| formula | system | theory | remark | thermochemical threshold at 0 K [eV] |
|---|---|---|---|---|
| gas-phase DI process e⁻ + Ge(SiCl3)Cl3 → 2e⁻ + GeCl3⁺ + SiCl3 | - | PBE0-D3(BJ)//ωB97X-D3(BJ) | not checked against measurements | 11.36 |
| H⁻ production by DEA to gas-phase SbH2 with SbH as the neutral fragment | - | B2GP-PLYP-D3(BJ)//ωB97X-D3(BJ) | not checked against measurements | 2.03 |
| capture of a free electron by vapor-phase Bi(SiH3)3 with dissociation to Bi(SiH3)2⁻ + SiH3 | - | ωB97M-V//ωB97X-D3(BJ) | not checked against measurements | 0.41 |
| the gas-phase dissociative ionization e⁻ + AlH(SH) → Al(SH) + H⁺ + 2 e⁻ | - | PBE0-D3(BJ)//ωB97X-D3(BJ) | not checked against measurements | 15.46 |
| the gas-phase dissociative electron attachment e⁻ + PhNO2 → C6H4NO2⁻ (SMILES O=[N+]([O-])c1[c]cccc1) + H | parent molecule: nitrobenzene | B2GP-PLYP-D3(BJ)//ωB97X-D3(BJ) | not checked against measurements | 2.86 |
| the gas-phase dissociative electron attachment e⁻ + GeClI2 → GeClI + I⁻ | - | CCSD(T)//ωB97X-D3(BJ) | not checked against measurements | -2.07 |
| gas-phase ion-pair dissociation e⁻ + IrOI2 → IrOI⁺ + I⁻ + e⁻ | - | B2GP-PLYP-D3(BJ)//ωB97X-D3(BJ) | not checked against measurements; a ground state's spin is unsure | 8.90 |
| Cl⁻ production by DEA to gas-phase CoCl2(NH3) with CoCl(NH3) as the neutral fragment | - | CCSD(T)//ωB97X-D3(BJ) | not checked against measurements | 0.14 |